First-principles data

Task: estimate the MACE-MPA-0+D3(BJ) (machine-learned potential) result for a (101)-oriented LaAuO surface (P4/nmm) (3.5-Å-thick slab).
Answer: surface energy 1.0 J/m²

Task: estimate the PBEsol+D3(BJ) result for neutral hydrogen at an interstitial site (H_i) in SrSnO3 (P21/m) (30-atom cell, chemical potentials of the pure elements) (remark: doubtful: it includes the strain energy of another functional's geometry).
Answer: formation energy 0.4 eV

Task: estimate the PBEsol result for Sr4CaCdPNBi2 (P4mm).
Answer: elastic Debye temperature 235.6 K

Q: What does MACE-MPA-0 (machine-learned potential) give for a neutral vacancy on the barium sublattice (V_Ba) (6-fold site) in Ba2SiS4 (Ama2) (28-atom cell, chemical potentials of the pure elements)?
A: The formation energy is 4.7 eV.

Q: What does HSE03 give for a (11-20)-oriented PbRuTeO6 surface (P312) (5.3-Å-thick slab)?
A: The calculated band gap is 1.3 eV.

Q: What does r2SCAN+rVV10 give for a (11-20)-oriented NiBiTe surface (P3m1) (16.0-Å-thick slab) (remark: doubtful: it includes the strain energy of another functional's geometry)?
A: The surface energy is 0.8 J/m².

Task: estimate the SG4 result for a substitutional indium impurity at the silver site (In_Ag) (site 3 of 3) in Ag2Cu (C2/m) (1 out of 24) (remark: doubtful: it includes the strain energy of another functional's geometry).
Answer: substitution energy -0.4 eV

Task: estimate the BEEF-vdW result for a substitutional phosphorus impurity at the sulfur site (P_S) (next to 4 Sc) in Sc5AgS8 (I-4m2) (1 out of 16) (remark: doubtful: it includes the strain energy of another functional's geometry).
Answer: substitution energy 3.0 eV

Task: estimate the HSE06 result for a (101)-oriented CaPt2GaSn surface (P4/nmm) (7.9-Å-thick slab).
Answer: calculated band gap 0.0 eV

Task: estimate the SCAN+rVV10 result for a (010)-oriented YbBr2 surface (Pnnm) (10.1-Å-thick slab) (remark: 4f levels left out).
Answer: calculated smallest direct gap 5.067 eV

Task: estimate the r2SCAN result for a (100)-oriented MgLa2SiO6 surface (I4/m) (10.7-Å-thick slab).
Answer: ionization energy 6.2 eV

Task: estimate the rVV10 result for Pt5Se6Te4 (P-3m1).
Answer: density of states within about 0.4 eV of the Fermi level 0.384 states/eV per atom

Q: What does HSE06 give for a substitutional chromium impurity at the niobium site (Cr_Nb) in NbAs2 (C2/m) (doped with 6.25% chromium)?
A: The calculated gap between filled and empty levels is 0.033 eV, the net spin moment of the cell is 1 μB and the largest spin moment on one atom is 3.013 μB.

Task: estimate the r2SCAN result for a substitutional zinc impurity at the gold site (Zn_Au) (next to 6 Ag and 6 Au) in Au7Ag2 (P-31m) (1 out of 21).
Answer: lattice constant a 4.997 Å, lattice constant c 7.224 Å, mean distance from the doped site to its 12 nearest neighbours 2.865 Å and change in volume per atom -0.479 %

Q: What does PET-OMAD-S (machine-learned potential) give for a neutral vacancy on the osmium sublattice (V_Os) in HfOsP (P31m) (27-atom cell, chemical potentials of the pure elements)?
A: The formation energy is 1.0 eV.

Q: What does PBEsol give for a (11-20)-oriented SrLa2P surface (R3m) (4.1-Å-thick slab)?
A: The work function is 2.6 eV.

Task: estimate the r2SCAN result for Se substituting for Cl in KClF2 (R-3m) (1 in 8).
Answer: substitution energy 0.5 eV

Task: estimate the WC result for a neutral vacancy on the indium sublattice (V_In) (next to 4 In and 8 Sc) in Sc2In3 (P4/m) (30-atom supercell, Sc-rich conditions) (remark: doubtful: it includes the strain energy of another functional's geometry).
Answer: formation energy 1.5 eV

Q: What does r2SCAN give for a substitutional lithium impurity at the zinc site (Li_Zn) (site 2 of 2) in CaZn (P63/mmc) (1 out of 16)?
A: The substitution energy is 0.7 eV.

Q: What does r2SCAN+rVV10 give for a (100)-oriented Co2Cu5 surface (Immm) (6.1-Å-thick slab)?
A: The magnetic moment is 0.6 μB per atom.

Task: estimate the rev-vdW-DF2 result for Cu3Au-type TiPt3.
Answer: density of states within about 0.4 eV of the Fermi level 0.791 states/eV per atom

Task: estimate the HSE06 result for Mn6Co6WGe5 (P-62m) (middle pair) (remark: doubtful: it includes the strain energy of another functional's geometry).
Answer: interaction energy of the pair (negative for attraction) 0.021 eV

Q: What does HSE06 give for the (010) surface of Ba2CN2I2 (C2/m) (9.5 Å film)?
A: The mean distance to the nearest neighbour is 2.245 Å, the distance between the film's outermost nuclei is 8.482 Å and the shortest distance between two atoms is 1.222 Å.

Q: What does r2SCAN give for Ca2SnS2O2 (Pbam)?
A: The formation energy is -2.0 eV per atom.

Task: estimate the r2SCAN result for Cd8Zn8SeO15 (R3m).
Answer: lattice constant a 6.794 Å and lattice constant c 34.65 Å

Task: estimate the HSE06 result for a (010)-oriented Ca2VO4 surface (Pbam) (4.6-Å-thick slab).
Answer: calculated band gap 3.1 eV

Task: estimate the HSE06 result for a neutral Si vacancy (site 3 of 6) in SnSi3C2Ge2 (Pm) (32-atom cell, from the pure elements) (remark: doubtful: it includes the strain energy of another functional's geometry).
Answer: formation energy 1.0 eV

Q: What does r2SCAN give for Sn substituting for As (site 4 of 6) in In3Ga2AlAs6 (Pm) (1 in 24)?
A: The calculated gap between filled and empty levels is 0.000 eV.

Q: What does LDA give for In3GaP2Sb2 (R3m)?
A: The density of states within about 0.2 eV of the Fermi level is 0.041 states/eV per atom.

Task: estimate the MS-B86bl result for Au substituting for Pt in LaIrPtGa2 (Cmme) (1 in 6).
Answer: density of states within about 0.4 eV of the Fermi level 0.495 states/eV per atom

Task: estimate the PBEsol result for neutral antisite aluminum on the silver sublattice (Al_Ag) (next to 6 Ag, 1 Al and 7 Mg) in Mg5Ag6Al (C2/m) (supercell size: 24 atoms).
Answer: density of states within about 0.4 eV of the Fermi level 0.275 states/eV per atom

Q: What does WC give for a (101)-oriented LaCoSb2 surface (P4/nmm) (11.9-Å-thick slab)?
A: The density of states within about 0.2 eV of the Fermi level is 0.611 states/eV per atom, the spin polarisation near the Fermi level is 2.35 % and the largest spin moment on one atom is 0.978 μB.